Calculated properties

- zinc telluride: r2SCAN+rVV10 lowest zone-center optical phonon frequency 181 cm^-1, max. Gamma-point phonon frequency (incl. LO/TO splitting) 207 cm^-1, Pekar factor 1/ε_∞ − 1/ε_0 0.0307
- Ba2BiCl (R-3m): r2SCAN+rVV10 lowest zone-center optical phonon frequency 74 cm^-1, max. Gamma-point phonon frequency (incl. LO/TO splitting) 142 cm^-1
- trigonal potassium hexafluorogermanate: r2SCAN+rVV10 lowest zone-center optical phonon frequency 93 cm^-1, max. Gamma-point phonon frequency (incl. LO/TO splitting) 652 cm^-1
- rubidium hexafluorohafnate (P-3m1): r2SCAN+rVV10 lowest zone-center optical phonon frequency 60 cm^-1, max. Gamma-point phonon frequency (incl. LO/TO splitting) 594 cm^-1
- Ca2BiBr (R-3m): r2SCAN+rVV10 lowest zone-center optical phonon frequency 50 cm^-1, max. Gamma-point phonon frequency (incl. LO/TO splitting) 204 cm^-1